Calculated properties

InGa5AsSb5 (Cm)
functional: PET-OMat-S (machine-learned potential)
bulk modulus B0: 44 GPa

ordered Sn0.5Si0.5O2 (#14), (010)-oriented surface, 9.1 Å film
functional: RPBE+D3
electron affinity: 5.48 eV

Al3P2As (#31)
functional: DFT-PBE
average volume per atom: 21.7 Å³ per atom

wolframite-type MnMoO4, (001)-oriented surface, 9.9 Å film
functional: DFT-PBE
remark: not the ground state
total magnetic moment per atom: 0.83 μB per atom

LuS, (001) film, about 11 Å thick, with Sc for the outermost Lu
functional: DFT-PBE
electron work function: 2.82 eV

Si2CO6 (#5), antimony-for-silicon substitution (Sb_Si), 25% Sb
functional: DFT (r2SCAN)
total spin moment per cell: 1 μ_B
maximum local spin moment: 0.175 μ_B

ordered Sn0.75Ge0.25Se2 (#10)
functional: PBE+D3(BJ)
average volume per atom: 24.6 Å³ per atom

AsSbCl3I3 (#143), sheet, 1 layer
functional: hybrid DFT (HSE06)
remark: doubtful
ionization energy: 7.48 eV